Computed values

crystal & space group & functional & result \\
\hline
Ba1 Ca3 Cs4 F12 & Im$\bar{3}$m & r2SCAN shifted to the HSE06 gap & direct absorption onset at α = 10 μm⁻¹ 9.78 eV; α at 589 nm (direct transitions only) 0.00 per μm; photovoltaic efficiency limit of a 0.5 μm film from direct optical transitions 0.0 % \\
La2Y2Mg & C2/m & DFT (r2SCAN) & mean Bader atomic volume of lanthanum 37.1 Å³; mean Bader atomic volume of yttrium 30.4 Å³; mean Bader atomic volume of magnesium 31.9 Å³ \\